Computed values

Task: estimate the r2SCAN result for LaPdAlN in #129.
Answer: shear elastic modulus 52.1 GPa, Young's modulus 137 GPa, Poisson's ratio 0.31, calculated density 6.80 g/cc, bulk modulus 120 GPa and AU 0.67

Q: What does r2SCAN+U give for La11V4O26 in #2?
A: The shear elastic modulus is 40.6 GPa, the Young's modulus is 106 GPa, the Poisson's ratio is 0.31, the calculated density is 5.43 g/cc, the bulk modulus is 91.8 GPa and the AU is 0.33.

Task: estimate the r2SCAN result for LaAg2Al2 in #129.
Answer: shear elastic modulus 34.1 GPa, Young's modulus 89.9 GPa, Poisson's ratio 0.32, calculated density 6.36 g/cc, bulk modulus 82.7 GPa and AU 0.58

Q: What does r2SCAN give for Y3Ni2Al7 in R-3m?
A: The shear elastic modulus is 71.8 GPa, the Young's modulus is 173 GPa, the Poisson's ratio is 0.21, the calculated density is 4.42 g/cc, the bulk modulus is 98.5 GPa and the AU is 0.05.

Task: estimate the r2SCAN result for Mg2Ni3IrSi4 in #115.
Answer: shear elastic modulus 57.3 GPa, Young's modulus 153 GPa, Poisson's ratio 0.33, calculated density 6.26 g/cc, bulk modulus 150 GPa and AU 0.16

Q: What does r2SCAN+U give for BaCoV2O8 in #147?
A: The shear elastic modulus is 37.9 GPa, the Young's modulus is 89.1 GPa, the Poisson's ratio is 0.18, the calculated density is 4.35 g/cc, the bulk modulus is 45.4 GPa and the AU is 0.43.

Q: What does r2SCAN give for SrLaAgIn in #216?
A: The shear elastic modulus is 16.8 GPa, the Young's modulus is 44.5 GPa, the Poisson's ratio is 0.32, the calculated density is 6.13 g/cc, the bulk modulus is 42.1 GPa and the AU is 1.6.

Task: estimate the r2SCAN result for CsGaH4 in #62.
Answer: shear elastic modulus 5.0 GPa, Young's modulus 12.7 GPa, Poisson's ratio 0.28, calculated density 2.96 g/cc, bulk modulus 9.4 GPa and AU 0.66